Computed values

r2SCAN gives SrPt5Ge2 (Immm) an incompressibility of 159 GPa.

r2SCAN gives Cs4Au7Sn2 (R-3m) an incompressibility of 39 GPa.

r2SCAN predicts that Zr2AgC (Cmcm) has an incompressibility of 136 GPa.

r2SCAN gives YbRh2Ge2 (I4/mmm) an incompressibility of 127 GPa.

r2SCAN predicts that Ba2Mg16Ag (R3m) has an incompressibility of 33 GPa.

r2SCAN gives Ta4W3Rh (Pmmm) an incompressibility of 258 GPa.

r2SCAN predicts that Sr2ZnHfS5 (Cmc21) has an incompressibility of 52 GPa.

r2SCAN gives Sc3PtAl3Ge2 (P-62m) an incompressibility of 114 GPa.

r2SCAN gives Ba2PdPt3 (R-3m) an incompressibility of 107 GPa.

r²SCAN+rVV10 gives Mg2P2Se6 (C2/m) an incompressibility of 28 GPa.

r2SCAN predicts that HgPdP2O7 (C2/c) has an incompressibility of 43 GPa.

r²SCAN+rVV10 predicts that CsHoZnTe3 (Cmcm) has an incompressibility of 24 GPa.

r2SCAN predicts that Pd5BiTe (P4/mmm) has an incompressibility of 125 GPa.

r2SCAN predicts that Ca2CoCuN (P4/mmm) has an incompressibility of 76 GPa.

r2SCAN predicts that LaNi3PdGa (P2/m) has an incompressibility of 136 GPa.

r²SCAN+U gives olivine LiNiAsO4 an incompressibility of 101 GPa.